DFT results

Task: estimate the DFT-LDA result for Cd1 F9 K3 Mg2 (P-3m1, #164) (remark: doubtful: it includes the strain energy of another functional's geometry).
Answer: ΔE_mix vs. Pm-3m KMgF3 and Pm-3m KCdF3 0.851 meV/atom